First-principles data

| compound | symmetry | case | method | remark | result |
|---|---|---|---|---|---|
| orthorhombic Sc7AlN8 | Pmmm | neutral vacant scandium site (Va_Sc) (site 2 of 4), 32-atom host supercell | DD-PBE0 | doubtful | total magnetic moment per cell 0.500 Bohr magnetons; maximum site-projected spin moment 0.101 Bohr magnetons |
| monoclinic SrAgBiSe3 | P2_1/m | tin incorporated on the bismuth sublattice (Sn_Bi), on 1 of 4 sublattice sites | mBEEF | - | total magnetic moment per cell 0.993 Bohr magnetons; maximum site-projected spin moment 0.225 Bohr magnetons |
| trigonal MnCu3Al6 | P3m1 | mercury incorporated on the aluminum sublattice (Hg_Al) (site 3 of 6), on 1 of 24 sublattice sites | HSE06 | doubtful | total magnetic moment per cell 10.84 Bohr magnetons |
| HfTi3Si2C6 | P3m1 | neutral C vacancy (site 4 of 6), 48-atom cell | TM | doubtful | total magnetic moment per cell 0.406 Bohr magnetons; maximum site-projected spin moment 0.123 Bohr magnetons |
| W2Mo2S5Te3 | P3m1 | Sb substituting for Te (site 3 of 3), 1 in 9 | r2SCAN+D3(BJ) | doubtful | total magnetic moment per cell 0.250 Bohr magnetons; maximum site-projected spin moment 0.040 Bohr magnetons |
| rhombohedral NaBa3SbO6 | R-3c | neutral sodium antisite on the barium site (Na_Ba), 44-atom host supercell | LAK | - | total magnetic moment per cell 1 Bohr magnetons; maximum site-projected spin moment 0.061 Bohr magnetons |
| trigonal Li14P2N6O3 | P-3 | neutral vacant nitrogen site (Va_N), 25-atom host supercell | PBEsol | - | total magnetic moment per cell 1 Bohr magnetons; maximum site-projected spin moment 0.050 Bohr magnetons |
| hexagonal Ba3SrTa2O9 | P6_3/m | neutral strontium antisite on the tantalum site (Sr_Ta), 30-atom host supercell | HSEsol | - | total magnetic moment per cell 3 Bohr magnetons; maximum site-projected spin moment 0.846 Bohr magnetons |
| β-gallium(II) selenide | P6_3/mmc | tungsten incorporated on the gallium sublattice (W_Ga), on 1 of 16 sublattice sites | rVV10 | doubtful: the moment doesn't fit the electron count, so bands are partly filled on this k-mesh | total magnetic moment per cell 0.722 Bohr magnetons; maximum site-projected spin moment 0.428 Bohr magnetons |
| orthorhombic barium gallate (BaGa2O4) | Ama2 | neutral vacant barium site (Va_Ba), 42-atom host supercell | PBEsol | - | total magnetic moment per cell 2 Bohr magnetons; maximum site-projected spin moment 0.312 Bohr magnetons |
| Rb3NaBe2F8 | P-3m1 | neutral Rb vacancy (12-fold site), 28-atom cell | r²SCAN | - | total magnetic moment per cell 1 Bohr magnetons; maximum site-projected spin moment 0.185 Bohr magnetons |
| rhombohedral Mg2FeTaO6 | R3 | neutral tantalum antisite on the iron site (Ta_Fe), 40-atom host supercell | r²SCAN | not the ground state | total magnetic moment per cell 13 Bohr magnetons; maximum site-projected spin moment 3.659 Bohr magnetons |
| rhombohedral CaTlTeI | R3m | neutral vacant calcium site (Va_Ca), 28-atom host supercell | r2SCAN+rVV10 | doubtful: the moment doesn't fit the electron count, so bands are partly filled on this k-mesh | total magnetic moment per cell 1.75 Bohr magnetons; maximum site-projected spin moment 0.258 Bohr magnetons |
| monoclinic GaAlBAs3 | Cm | tin incorporated on the arsenic sublattice (Sn_As) (site 1 of 3), on 1 of 18 sublattice sites | PBEsol | doubtful | total magnetic moment per cell 0.333 Bohr magnetons; maximum site-projected spin moment 0.026 Bohr magnetons |
| hexagonal magnesium boron nitride | - | chromium incorporated on the boron sublattice (Cr_B), on 1 of 8 sublattice sites | PBEsol | doubtful: the moment doesn't fit the electron count, so bands are partly filled on this k-mesh | total magnetic moment per cell 2.781 Bohr magnetons; maximum site-projected spin moment 2.007 Bohr magnetons |
| cubic SiN2 | Pa-3 | cobalt incorporated on the silicon sublattice (Co_Si), on 1 of 16 sublattice sites | r²SCAN | - | total magnetic moment per cell 1 Bohr magnetons; maximum site-projected spin moment 0.803 Bohr magnetons |
| stannite CZTSe | - | molybdenum incorporated on the tin sublattice (Mo_Sn), on 1 of 5 sublattice sites | TASK | - | total magnetic moment per cell 2 Bohr magnetons; maximum site-projected spin moment 1.949 Bohr magnetons |
| orthorhombic In5Al2PAs6 | Imm2 | neutral arsenic interstitial (As_i), 28-atom host supercell | HSE06 | doubtful | total magnetic moment per cell 0.500 Bohr magnetons; maximum site-projected spin moment 0.141 Bohr magnetons |
| orthorhombic Mg3CdSn2O8 | Imm2 | nitrogen incorporated on the oxygen sublattice (N_O) (next to 1 Cd, 2 Mg and 1 Sn), on 1 of 16 sublattice sites | rev-vdW-DF2 | - | total magnetic moment per cell 1 Bohr magnetons; maximum site-projected spin moment 0.535 Bohr magnetons |
| Sc2V2O7 | C2/m | S substituting for O (2-fold site), 7.14% S | r²SCAN | - | total magnetic moment per cell 4 Bohr magnetons; maximum site-projected spin moment 0.826 Bohr magnetons |
| monoclinic bismuth orthovanadate (BiVO4) | C2 | lead incorporated on the bismuth sublattice (Pb_Bi), on 1 of 4 sublattice sites | r²SCAN | - | total magnetic moment per cell 1 Bohr magnetons; maximum site-projected spin moment 0.166 Bohr magnetons |
| monoclinic lutetium orthosilicate (Lu2SiO5) | P2_1/c | cerium incorporated on the lutetium sublattice (Ce_Lu) (site 2 of 2), on 1 of 8 sublattice sites | PBEsol | - | total magnetic moment per cell 1 Bohr magnetons; maximum site-projected spin moment 0.884 Bohr magnetons |
| tetragonal MgZnS2 | P-4m2 | neutral vacant zinc site (Va_Zn), 32-atom supercell at +1.5% (001) epitaxial strain | LDA | doubtful: the moment doesn't fit the electron count, so bands are partly filled on this k-mesh | total magnetic moment per cell 0.948 Bohr magnetons; maximum site-projected spin moment 0.182 Bohr magnetons |
| rhombohedral NaScAg2Cl6 | R3 | mercury incorporated on the silver sublattice (Hg_Ag) (site 2 of 2), on 1 of 8 sublattice sites | r²SCAN | - | total magnetic moment per cell 1 Bohr magnetons; maximum site-projected spin moment 0.417 Bohr magnetons |